Computed values

When Al2 As3 In1 (Cm) (Cm ordered phase) is calculated with DFT-PBEsol, the mh* (harmonic average over directions) is 0.162 m0, the median energy of optical transitions is 3.948 eV and the configurational energy (Cc ordering taken as zero) is 8.150 meV/atom.

We ran DFT (r2SCAN) on NiAgCu6 (P2/m) (at 7.5 GPa) and found that its volume per atom is 11.6 Å³ per atom.

We ran WC on Be4 Te5 Zn1 (I4̄m2) and found that its calculated bandgap is 1.77 eV.

When As1 C2 Mg1 Nb4 (P6̄m2) is calculated with PET-OMAD-S (machine-learned potential), the lowest zone-center optical phonon frequency (negative if imaginary) is 82.37 cm-1.